{"formula": "Cs1 F5 K2 Rb2", "sg": "C2/m, monoclinic", "xc": "r²SCAN", "shortest distance from K to its first shell of neighbours [Å]": 2.651, "longest distance from K to its first shell of neighbours [Å]": 2.799}